PBEsol + dilute-defect thermodynamics gives interstitial Si in Rh2Si (space group Pnma) (Si-Si dumbbell on Si's site, lowest such form found) (remark: not checked against measurements) an Arrhenius formation energy at 300 °C at exact stoichiometry of 4.18 eV, an apparent defect formation energy at 300 °C, 0.2 at.% excess Rh of 5.21 eV and an apparent defect formation energy at 300 °C, 0.2 at.% excess Si of 2.44 eV. RPBE + dilute-defect thermodynamics gives a native silicon interstitial in Pt2Si (diplatinum silicide) (space group I4/mmm) (most favourable hollow-site position identified, excluding dumbbell configurations) (remark: not checked against measurements) an Arrhenius formation energy at 300 °C at exact stoichiometry of 2.77 eV, an apparent defect formation energy at 300 °C, 0.2 at.% excess Pt of 3.81 eV and an apparent defect formation energy at 300 °C, 0.2 at.% excess Si of 1.00 eV. RPBE + dilute-defect thermodynamics predicts that tantalum on the silicon site in TaSi2 (tantalum disilicide) (space group P6222) (remark: not checked against measurements) has an Arrhenius formation energy at 300 °C at exact stoichiometry of 3.08 eV, an apparent defect formation energy at 300 °C, 0.2 at.% excess Si of 5.74 eV and an apparent defect formation energy at 300 °C, 0.2 at.% excess Ta of 0.00 eV. r2SCAN + dilute-defect thermodynamics predicts that Pt vacancy in Pt2Al3 (space group P-3m1) (remark: this method missed its lab check on diffusion in compounds) has an Arrhenius formation energy at 300 °C at exact stoichiometry of 1.63 eV, an apparent defect formation energy at 300 °C, 0.2 at.% excess Al of 0.53 eV and an apparent defect formation energy at 300 °C, 0.2 at.% excess Pt of 3.12 eV.